[ωB97M-V//ωB97X-D3(BJ)] gaseous VO2Cl, name: chlorodioxovanadium: O(2p) character of the hole left by vertical ionisation = 95 %, root-mean-square orbital radius r_rms of the electron removed by vertical ionization = 1.6 Å
[ωB97M-V//ωB97X-D3(BJ)] gaseous IrO2Cl2, name: dichlorodioxoiridium: O(2p) character of the hole left by vertical ionisation = 51 %, Ir(5d) character of the hole left by vertical ionisation = 39 %, Cl(3p) character of the hole left by vertical ionisation = 9 %, root-mean-square orbital radius r_rms of the electron removed by vertical ionization = 1.6 Å